Simulation summary

BGa<sub>6</sub>Ta<sub>10</sub> in P-31m by DFT (r2SCAN) -> Ta 5d PDOS at E<sub>F</sub> (states/eV/Ta atom) 0.74, Ga 4s PDOS at E<sub>F</sub> (states/eV/Ga atom) 0.013, Ga 4p PDOS at E<sub>F</sub> (states/eV/Ga atom) 0.12, B 2p PDOS at E<sub>F</sub> (states/eV/B atom) 0.071
AlS<sub>5</sub>Sr<sub>2</sub>Zr in Cmc2<sub>1</sub> by DFT (r2SCAN) -> Sr 4d PDOS at E<sub>F</sub> (states/eV/Sr atom) 0.089, Al 3p PDOS at E<sub>F</sub> (states/eV/Al atom) 0.013, Zr 4d PDOS at E<sub>F</sub> (states/eV/Zr atom) 1.66, S 3p PDOS at E<sub>F</sub> (states/eV/S atom) 0.054
V4MnAl in C2/m by DFT (r2SCAN) -> V 3d PDOS at E<sub>F</sub> (states/eV/V atom) 0.81, Mn 3d PDOS at E<sub>F</sub> (states/eV/Mn atom) 0.62, Al 3p PDOS at E<sub>F</sub> (states/eV/Al atom) 0.24
Nb<sub>3</sub>RuV in C2/m by DFT (r2SCAN) -> Nb 4d PDOS at E<sub>F</sub> (states/eV/Nb atom) 0.52, V 3d PDOS at E<sub>F</sub> (states/eV/V atom) 0.79, Ru 4d PDOS at E<sub>F</sub> (states/eV/Ru atom) 0.29
B<sub>2</sub>CoMg<sub>2</sub>Rh<sub>5</sub> in P4/mbm by DFT (r2SCAN) -> Co 3d PDOS at E<sub>F</sub> (states/eV/Co atom) 0.96, Rh 4d PDOS at E<sub>F</sub> (states/eV/Rh atom) 0.51, B 2p PDOS at E<sub>F</sub> (states/eV/B atom) 0.14
Al<sub>2</sub>Au<sub>8</sub>Ti in C2/m by DFT (r2SCAN) -> Ti 3d PDOS at E<sub>F</sub> (states/eV/Ti atom) 1.31, Au 5d PDOS at E<sub>F</sub> (states/eV/Au atom) 0.068, Al 3p PDOS at E<sub>F</sub> (states/eV/Al atom) 0.24
Ti6Si2B in P-62m by DFT (r2SCAN) -> Ti 3d PDOS at E<sub>F</sub> (states/eV/Ti atom) 0.70, Si 3p PDOS at E<sub>F</sub> (states/eV/Si atom) 0.094, B 2p PDOS at E<sub>F</sub> (states/eV/B atom) 0.043
Fe2AsTe3 in Pm by DFT (r2SCAN) -> Fe 3d PDOS at E<sub>F</sub> (states/eV/Fe atom) 0.26, As 4s PDOS at E<sub>F</sub> (states/eV/As atom) 0.022, As 4p PDOS at E<sub>F</sub> (states/eV/As atom) 0.13, Te 5s PDOS at E<sub>F</sub> (states/eV/Te atom) 0.008, Te 5p PDOS at E<sub>F</sub> (states/eV/Te atom) 0.11